DFT results

* reaction Rh(CH2CHCH2)(CO)2* → Rh(CH2CHCH)(CO)2* + H* on Al/Rh-terminated RhAl(110) precovered with 7.9 H per nm², 1.01 nm² cell: harmonic transition-state theory on RPBE//rev-vdW-DF2 (remark: may be too fast, as any rise to the separated fragments isn't counted) base-10 logarithm of the forward reaction rate constant in s⁻¹ at 200 °C -6.5, base-10 logarithm of the forward reaction rate constant in s⁻¹ at 300 °C -3.0, base-10 logarithm of the forward reaction rate constant in s⁻¹ at 400 °C -0.6, common logarithm of the reaction probability per surface collision from the gas phase at 300 °C, layer blocking not included -16.8
* MgO in Fm-3m, Cd on Mg's site, net spin 1 μB at charge +1 and 0 μB at charge 0: r2SCAN + one-dimensional multiphonon theory with HSE06 coupling (remark: one charge would lose its carrier to a band; from an extrapolated curve; such values missed their lab check badly, and real capture can be far faster) hole capture cross-section σp at 300 K via direct multiphonon emission, defect charge q = 0 before capture 2.8e-20 cm²